First-principles data

- initially bare monoclinic HfO2(-111), after adsorbing 6.9 HF per nm², 1.31 nm² cell: rev-vdW-DF2//r2SCAN+rVV10 (remark: a rebuilt layer, which a real surface needn't reach) E_vac(modified) − E_vac(unmodified), each relative to the potential deep in the slab 0.35 eV
- Si(111) with a full top-site Cl termination (one Cl per top Si atom) after adsorbing 5.2 Cl per nm², simulation cell with a 1.15 nm² cross-section parallel to the surface: rev-vdW-DF2//r2SCAN+rVV10 (remark: a rebuilt layer, which a real surface needn't reach; r2SCAN+rVV10 missed its lab check on level shifts) E_vac(modified) − E_vac(unmodified), each relative to the potential deep in the slab 0.08 eV
- H-covered AlN(10-10) at a coverage of 6.5 H atoms/nm², starting from the clean surface, simulation cell with a 0.93 nm² cross-section parallel to the surface: RPBE//r2SCAN+rVV10 E_vac(modified) − E_vac(unmodified), each relative to the potential deep in the slab 0.63 eV